DFT results

[ωB97M-V/SMD//B3LYP-D4] second transition state in the aqueous cleavage of the Si-O bond of Si(OH)3-OH by OH⁻, 6 further explicit waters, etchant at 1 mol/L, associative path; at this point: Si-O breaks and H transfer: Wiberg bond index of the Si–O bond to the leaving group = 0.22, IAO partial charge of the central Si = 1.89 e, IAO atomic charge on the departing O atom = -0.92 e
[ωB97M-V/SMD//B3LYP-D4] SiF3-OSiH3 + H2O2 (aq), TS3 of Si-O cleavage, SiO2 cluster model, O-O bond of H2O2 preserved, 3 further explicit waters, etchant at 1 mol/L, associative path; at this point: Si-O forms and H transfer: Wiberg bond index of the Si–O bond to the leaving group = 0.49, IAO partial charge of the central Si = 1.97 e, IAO atomic charge on the departing O atom = -0.91 e, Wiberg index of the developing Si···O bond = 0.17
[ωB97M-V/SMD//B3LYP-D4] first intermediate in the aqueous cleavage of the Si-O bond of Si(OSiH3)2(O⁻)-OSiH3 (a cluster model of SiO2 in an alkali) by water (helped by H3PO4), 3 further explicit waters, etchant at 1 mol/L, associative path; at this point: adduct: Wiberg bond index of the Si–O bond to the leaving group = 0.64, IAO partial charge of the central Si = 1.87 e, IAO atomic charge on the departing O atom = -1.00 e
[ωB97M-V/SMD//B3LYP-D4] second transition state in the aqueous cleavage of the Si-O bond of SiF-O at a corner of the prism Si6O9, on the edge between its two triangles, whose other corners bear H (a cluster model of SiO2) by HF2⁻, 3 further explicit waters, etchant at 1 mol/L, associative path; at this point: Si-F forms and H transfer: Wiberg bond index of the Si–O bond to the leaving group = 0.59, IAO partial charge of the central Si = 1.92 e, IAO atomic charge on the departing O atom = -1.01 e, Wiberg index of the developing Si···F bond = 0.20
[ωB97M-V/SMD//B3LYP-D4] TS3 structure for aqueous F⁻ cleavage of the Si-O bond of the SiO2 cluster model Si(OSiH3)F2-OSiH3, 1 further explicit water, etchant at 1 mol/L, associative path; at this point: Si-O breaks and H transfer: Wiberg bond index of the Si–O bond to the leaving group = 0.34, IAO partial charge of the central Si = 1.95 e, IAO atomic charge on the departing O atom = -0.93 e
[ωB97M-V/SMD//B3LYP-D4] the second transition state in the aqueous cleavage of the Si-O bond of Si(OSiH3)(CH3)2-OSiH3 (a cluster model of a low-k organosilicate) by water (helped by NH3), 3 further explicit waters, etchant at 1 mol/L, associative path; at this point: Si-O breaks: Wiberg bond index of the Si–O bond to the leaving group = 0.23, IAO partial charge of the central Si = 1.65 e, IAO atomic charge on the departing O atom = -1.04 e
[ωB97M-V/SMD//B3LYP-D4] fifth transition state in the aqueous cleavage of the Si-O bond of SiF3-OSi(OH)3 (a cluster model of SiO2) by F⁻, 6 further explicit waters, etchant at 1 mol/L, associative path; at this point: Si-O breaks: Wiberg bond index of the Si–O bond to the leaving group = 0.14, IAO partial charge of the central Si = 2.01 e, IAO atomic charge on the departing O atom = -0.90 e
[ωB97M-V/SMD//B3LYP-D4] second transition state for Si–O bond cleavage in Si(OH)2F-OSiH3 (SiO2 cluster model) by HF in aqueous solution, 6 further explicit waters, etchant at 1 mol/L, associative path; at this point: H transfer: Wiberg bond index of the Si–O bond to the leaving group = 0.40, IAO partial charge of the central Si = 1.96 e, IAO atomic charge on the departing O atom = -0.90 e